Within HSE06 ΔSCF on r2SCAN+rVV10 geometries, a C atom (bonded to 3 H and N; one of 4 alike) of intact adsorbed Hf(NEtMe)4 on hydroxylated monoclinic HfO$_{2}$($\bar{1}$11) slab carrying 2.3 terminal OH groups, 2.3 bridging OH groups and 2.3 H$_{2}$O molecules per square nanometer of surface (coverage 0.76 per nm²) (remark: its lab check passed, but had no case like this; at best metastable, as a reacted form is lower; a bond of the surface opens) is found to have a C 1s BE (vs. E$_{vac}$ of the adsorbate-free surface, one-point calibration to experiment) of 289.96 eV.
Within r2SCAN ΔSCF on r2SCAN+rVV10 geometries, a C atom (bonded to O and 2 C; one of 2 alike) of intact adsorbed acetylacetone (enol) on clean Cu$_{2}$O(111) surface (coverage 0.81 per nm²) (remark: its lab check passed, but had no case like this; another termination may be more stable; the surface is metastable, as it has a lower form; includes a rearrangement of the slab; less sure, as electrons probably drifted into a level that the hole pulls down) is found to have a C 1s BE (vs. E$_{vac}$ of the adsorbate-free surface, one-point calibration to experiment) of 291.59 eV.
Within PBEsol ΔSCF on r2SCAN+rVV10 geometries, a C atom (bonded to H, 2 C and Mo; C-C 1.45 to 1.48 Å, C-Mo 2.27 Å) of intact adsorbed Mo(C6H6)2 on bare W(110) surface (coverage 0.88 per nm²) (remark: its lab check passed, but had no case like this; partly dissociated, with a bond stretched by over 18%) is found to have a C 1s BE (vs. E$_{F}$, one-point calibration to experiment) of 283.87 eV.
Within PBEsol ΔSCF on r2SCAN+rVV10 geometries, a surface C atom (bonded to H and 3 Si; level with the adsorbate-free surface's top heavy atom) beside reacted HF (split into F (on Si) and H (on C)) on bare 4H-SiC(11-20) (coverage 0.93 per nm²) (remark: other products may be lower) is found to have a C 1s BE (vs. E$_{vac}$ of the adsorbate-free surface, one-point calibration to experiment) of 288.77 eV and a C 1s relative binding energy (substrate line set to zero) of 0.67 eV.
A C atom (in CH3; bonded to 3 H, and to Ge of the surface; one of 2 alike) of the adsorbed product of the step AlMe2* → AlMe* + Me* (earlier: AlMe3 monomer dissociates at its bond to Me) on clean (100) surface of germanium with p(2×2) ordering of buckled dimers (coverage 0.78 per nm²) was studied in r2SCAN ΔSCF on r2SCAN+rVV10 geometries (remark: its lab check passed, but had no case like this; the product may have lower forms), where its C 1s BE (vs. E$_{vac}$ of the adsorbate-free surface, one-point calibration to experiment) equals 288.60 eV.
A C atom (in C4H10Al; bonded to 3 H and C; one of 2 alike) of reacted AlEt3 (split into C4H10AlF (with F from the slab, on F) and C2H5 (on Si)) on F–Si(100)(2×1) with one Si–F bond per dimer atom (coverage 0.85 per nm²) was studied in r2SCAN ΔSCF on r2SCAN+rVV10 geometries (remark: its lab check passed, but had no case like this; other products may be lower), where its C 1s BE (vs. E$_{vac}$ of the adsorbate-free surface, one-point calibration to experiment) equals 290.07 eV.
Within HSE06 ΔSCF on r2SCAN+rVV10 geometries, a C atom (bonded to H, 2 C and Co; one of 5 alike) of intact adsorbed CoCp(CO)2 on clean AlN(10$\bar{1}$0) surface (coverage 1.08 per nm²) (remark: its lab check passed, but had no case like this) is found to have a C 1s BE (vs. E$_{vac}$ of the adsorbate-free surface, one-point calibration to experiment) of 290.16 eV.
Within RPBE ΔSCF on r2SCAN+rVV10 geometries, a C atom (bonded to 2 H and C, and to 2 Co of the surface; one of 2 alike) of intact adsorbed C2H4 on bare Co(0001) surface (coverage 1.19 per nm²) is found to have a C 1s BE (vs. E$_{F}$, one-point calibration to experiment) of 284.16 eV.
Within HSE06 ΔSCF on r2SCAN+rVV10 geometries, a C atom (in C6H18N3Zr; bonded to 2 H, N and C; one of 2 alike) of the adsorbed product of the step N-Zr(NEtMe)3* + NH3 → N-Zr(NH2)(NEtMe)2* + HNEtMe (earlier: Zr(NEtMe)4 binds at N-H and loses NEtMe as HNEtMe) on (0001) surface of β-Si$_{3}$N$_{4}$ with NH$_{2}$ and NH coverages of 6.0 and 6.0 nm⁻² (coverage 0.67 per nm²) (remark: its lab check passed, but had no case like this; the product may have lower forms) is found to have a C 1s BE (vs. E$_{vac}$ of the adsorbate-free surface, one-point calibration to experiment) of 289.25 eV.
A C atom (in C9H17N2O3Ti; bonded to 3 H and N; one of 4 alike) of the adsorbed product of the step O-Ti(C5H5)(NMe2)2* + O3 → O-Ti(NMe2)2(C5H5O3)* (earlier: TiCp(NMe2)3 binds at O-H and loses NMe2 as HNMe2) on α-cristobalite SiO$_{2}$(101) slab with single (Q3) silanols at a coverage of 4.9 nm⁻² (coverage 0.61 per nm²) was studied in PBEsol ΔSCF on r2SCAN+rVV10 geometries (remark: its lab check passed, but had no case like this; the product may have lower forms), where its C 1s BE (vs. E$_{vac}$ of the adsorbate-free surface, one-point calibration to experiment) equals 291.22 eV.
A C atom (bonded to H, 2 C and Hf; one of 8 alike) of intact adsorbed Hf(MeCp)2Me(OMe) on hydroxylated monoclinic ZrO2(-111), with 4.5 bridging OH per nm² (coverage 0.75 per nm²) was studied in HSE06 ΔSCF on r2SCAN+rVV10 geometries (remark: its lab check passed, but had no case like this), where its C 1s BE (vs. E$_{vac}$ of the adsorbate-free surface, one-point calibration to experiment) equals 289.21 eV.
A C atom (bonded to H, 2 C and Mg; one of 2 alike) of intact adsorbed Mg(EtCp)2 on hydroxylated α-Al2O3(0001), with 15.3 bridging OH per nm² (coverage 0.73 per nm²) was studied in HSE06 ΔSCF on r2SCAN+rVV10 geometries (remark: its lab check passed, but had no case like this; partly dissociated, with a bond stretched by over 18%), where its C 1s BE (vs. E$_{vac}$ of the adsorbate-free surface, one-point calibration to experiment) equals 286.45 eV.
Within r2SCAN ΔSCF on r2SCAN+rVV10 geometries, a C atom (bonded to 3 H and N; one of 8 alike) of intact adsorbed Ti(NMe2)4 on Mo(110)-(2×1)-O (θ = 1/2, 3-fold hollow sites) (coverage 0.89 per nm²) (remark: its lab check passed, but had no case like this; at best metastable, as a reacted form is lower) is found to have a C 1s BE (vs. E$_{F}$, one-point calibration to experiment) of 285.08 eV.
Within HSE06 ΔSCF on r2SCAN+rVV10 geometries, a C atom (in C6H18N3Ti; bonded to 3 H and N; one of 6 alike) of the adsorbed product of the step Si-H* + Ti(NMe2)4 → Si-Ti(NMe2)3* + HNMe2 on Si0.5Ge0.5(100)-(2×1), with one H on each dimer atom (coverage 0.82 per nm²) (remark: its lab check passed, but had no case like this; one random arrangement of the alloy; the product may have lower forms) is found to have a C 1s BE (vs. E$_{vac}$ of the adsorbate-free surface, one-point calibration to experiment) of 290.29 eV.
Within RPBE ΔSCF on r2SCAN+rVV10 geometries, a C atom (bonded to 2 O and C, and to N of the surface) of intact adsorbed EtCOOH on TaN(100) (cubic, clean, distorted) (coverage 0.65 per nm²) (remark: its lab check passed, but had no case like this; the thin slab distorts; the surface is metastable, as it has a lower form; the slab is probably too thin, so it may be 0.4 eV off; at best metastable, as a reacted form is lower) is found to have a C 1s BE (vs. E$_{F}$, one-point calibration to experiment) of 288.74 eV.
Within r2SCAN ΔSCF on r2SCAN+rVV10 geometries, a C atom (in C6H7; bonded to H and 2 C, and to Ni of the surface; one of 3 alike) of reacted Pt(MeCp)Me3 (split into C2H6Pt (on Ni and Si), C6H7 (on Ni and Si) and CH3 (on Si)) on bare Pnma-NiSi(010) (shortest cell edge along b) (coverage 0.89 per nm²) (remark: its lab check passed, but had no case like this; the thin slab distorts; the surface is metastable, as it has a lower form; other products may be lower) is found to have a C 1s BE (vs. E$_{F}$, one-point calibration to experiment) of 284.30 eV.
A C atom (bonded to H and 2 C) of intact adsorbed acetylacetone (enol) on bare (101) surface of anatase TiO$_{2}$ (coverage 0.86 per nm²) was studied in PBEsol ΔSCF on r2SCAN+rVV10 geometries, where its C 1s BE (vs. E$_{vac}$ of the adsorbate-free surface, one-point calibration to experiment) equals 290.45 eV.
A C atom (in C2H6N; bonded to 3 H and N; one of 2 alike) of the adsorbed product of the step Hf(NMe2)4 → Hf(NMe2)3* + NMe2* on bare Pt(111) surface (coverage 0.94 per nm²) was studied in PBEsol ΔSCF on r2SCAN+rVV10 geometries (remark: its lab check passed, but had no case like this; the program warned about the relaxation's electronic state; the product may have lower forms), where its C 1s BE (vs. E$_{F}$, one-point calibration to experiment) equals 284.82 eV.
A C atom (in C11H10Co2O5; bonded to 3 H and C; one of 3 alike) of the adsorbed product of the step CCTBA → CO* + C11H10Co2O5* (CCTBA dissociates at its Co-C bond) on bare Al(111) surface (coverage 0.91 per nm²) was studied in PBEsol ΔSCF on r2SCAN+rVV10 geometries (remark: its lab check passed, but had no case like this; the product may have lower forms), where its C 1s BE (vs. E$_{F}$, one-point calibration to experiment) equals 284.62 eV.
Within r2SCAN ΔSCF on r2SCAN+rVV10 geometries, a C atom (in C11H10Co2O5; bonded to H, C and 2 Co) of the adsorbed product of the step CCTBA → CO* + C11H10Co2O5* (CCTBA dissociates at its Co-C bond) on bare Cu(111) surface (coverage 1.14 per nm²) (remark: its lab check passed, but had no case like this; the product may have lower forms) is found to have a C 1s BE (vs. E$_{F}$, one-point calibration to experiment) of 283.77 eV.
A C atom (in a molecule with no bond to the surface; bonded to 3 H and In; one of 3 alike) of intact adsorbed InMe3 on H_fcc/Ru(0001) at θ_H = 1 (coverage 0.99 per nm²) was studied in PBEsol ΔSCF on r2SCAN+rVV10 geometries (remark: its lab check passed, but had no case like this), where its C 1s BE (vs. E$_{F}$, one-point calibration to experiment) equals 282.76 eV.
Within HSE06 ΔSCF on r2SCAN+rVV10 geometries, a C atom (in C2H5O; bonded to 2 H, O and C) of reacted EtOH (split into C2H5O (on Y) and H (on O)) on pristine bixbyite-type Y$_{2}$O$_{3}$(111) (coverage 0.52 per nm²) (remark: its lab check passed, but had no case like this; other products may be lower) is found to have a C 1s BE (vs. E$_{vac}$ of the adsorbate-free surface, one-point calibration to experiment) of 291.31 eV.
Within r2SCAN ΔSCF on r2SCAN+rVV10 geometries, a C atom (in C2H6Al; bonded to 3 H and Al) of the adsorbed product of the step AlHMe2 → AlMe2* + H* on bare Ir(111) surface (coverage 0.98 per nm²) (remark: its lab check passed, but had no case like this; the product may have lower forms) is found to have a C 1s BE (vs. E$_{F}$, one-point calibration to experiment) of 283.23 eV.
Within r2SCAN ΔSCF on r2SCAN+rVV10 geometries, a C atom (bonded to H and 2 C, and to Ru of the surface; one of 4 alike) of intact adsorbed (benzene)(1,3-cyclohexadiene)ruthenium on clean RuAl(110) surface (coverage 1.00 per nm²) (remark: its lab check passed, but had no case like this; partly dissociated, with a bond stretched by over 18%; at best metastable, as a reacted form is lower) is found to have a C 1s BE (vs. E$_{F}$, one-point calibration to experiment) of 283.94 eV.